First-principles data

crystal & symmetry & case & functional & remark & density of states within about 0.4 eV of the Fermi level [states/eV per atom] \\
\hline
Fe2RbTe3 & C2221 & Co(Fe), substituted fraction x = 1/8 & DFT-HSE06 & doubtful: the cells may differ in a second way, such as a distortion that only some of them made, so their differences needn't come from the stated change & 0.009 \\